Computed values

Crystal	Case	Theory	Remark	Log10 of the defect's diffusivity in cm²/s (charge +1, at 100 °C)	Log10 of the defect's diffusivity in cm²/s (charge +1, at 200 °C)	Log10 of the defect's diffusivity in cm²/s (charge +1, at 300 °C)	Log10 of the defect's diffusivity in cm²/s (charge +1, at 400 °C)
interstitial H in loosely packed, low-density amorphous InGaZnO$_{4}$ (5.53 g/cm³)	168-atom model no. 8	HISS + transition-state theory with r2SCAN prefactors	a learned potential made the glass; the activation energy is too high, to judge by measurements	-22.1	-17.6	-14.7	-12.6